DFT results

Crystal  Symmetry  System  Functional  Result
TaWMoS6  -  two-dimensional structure  DFT (PBEsol)  density of states within about 0.2 eV of the Fermi level 0.336 states/eV per atom
MnCoPd3Pt3  Pmm2  -  RPBE  net magnetic moment 0.99 μB/atom